Computed values

rev-vdW-DF2 run on BaO10 [P4/mmm] finished: volume per atom = 17.3 A^3/atom